Calculated properties

| Formula | Symmetry | Method | Result |
|---|---|---|---|
| triclinic Ga24IrB7N32 | #1 | HSE | computed band gap 1.7 eV |
| monoclinic B7O2N5F2 | #11 | HSE | computed E_g (direct) 5.87 eV |